Simulation summary

[PET-MAD-S 1.6 (machine-learned potential)] AgCd2GaSe4 (Pm): E_form = -0.58 eV per atom
[SevenNet-l3i5 (machine-learned potential)] Hf2ZrTiO8 (C2/m): E_form = -3.33 eV per atom
[vdW-DF-cx] NbRhAu (I4mm) (remark: doubtful: it includes the strain energy of another functional's geometry): E_form = -0.32 eV per atom
[rev-vdW-DF2] W2ZrS5Te (Cm): E_form = -0.95 eV per atom
[PBEsol] AgGaSe2 (Ama2): E_form = -0.35 eV per atom [experiment: AgGaSe2 (I-42d): formation enthalpy = -239.4 kJ/mol (298 K, EMF)]
[TPSS] LaRh6Ge4 (P-6m2) (remark: doubtful: it includes the strain energy of another functional's geometry): E_form = -0.78 eV per atom
[r²SCAN] TiRuRhB (F-43m): E_form = -0.41 eV per atom
[LDA] Sn4SO7 (R3) (remark: doubtful: it includes the strain energy of another functional's geometry): E_form = -1.65 eV per atom